First-principles data

| Crystal | Space group | Case | Method | Remark | Result |
|---|---|---|---|---|---|
| Sc3S4 | I4/mmm | under biaxial strain of +0.8% in the (100) plane | r2SCAN+D3(BJ) | - | density of states within about 0.2 eV of the Fermi level 0.272 states/eV per atom; energy relative to the unstrained cell 1.784 meV/atom; mean in-plane stress, positive in tension 1.785 GPa |
| B33 ZrAl | - | - | hybrid DFT (HSE06) | doubtful | mean Fermi velocity 5.577 10⁵ m/s |
| HfTa3Rh4 | Cm | - | DFT (PBEsol) | - | lattice constant a 5.738 Å; lattice constant b 9.096 Å; lattice constant c 5.361 Å; density 14.79 g/cm³; mean distance to the nearest neighbour 2.624 Å; β of the conventional cell 114.6 ° |
| Sn2SiC | P3m1 | - | DFT (PBEsol) | - | density of states within about 0.4 eV of the Fermi level 0.220 states/eV per atom; highest zone-centre vibration of the computed cell 534.1 cm⁻¹ |
| Ba2ZrGeO6 | P4/mmm | - | hybrid DFT (HSE06) | - | formation energy -2.84 eV per atom |
| TiNbWAl | P4mm | under 5 GPa pressure | HISS+SOC | - | calculated band gap 0.00 eV |
| HfTi2GeO8 | Imm2 | - | hybrid DFT (HSE06) | - | lattice constant a 6.465 Å; lattice constant b 6.542 Å; lattice constant c 6.007 Å; density 6.206 g/cm³; mean distance to the nearest neighbour 1.922 Å |
| Mo2Co5Pt | Amm2 | - | SevenNet-0 (machine-learned potential) | - | bulk modulus 262 GPa |
| MoSi2 (moly disilicide) | P6_222 | in the unit cell of CrSi2 | PBEsol+DMFT | - | largest lasting moment of a d shell in the paramagnet 0.000 μB; largest instantaneous moment of a d shell 1.636 μB |
| NbW3Al4 | Pm | in the unit cell of Ti3NbAl4 | hybrid DFT (HSE06) | - | calculated band gap 0.00 eV |
| MgPb2SnTe4 | C2/m | - | DFT-LDA | - | formation energy -0.44 eV per atom |
| NiAs-type SnCu | P63/mmc | +1.2% biaxial strain in the (10-10) plane | hybrid DFT (HSE06) | - | energy relative to the unstrained cell 2.298 meV/atom; mean in-plane stress, positive in tension 1.447 GPa |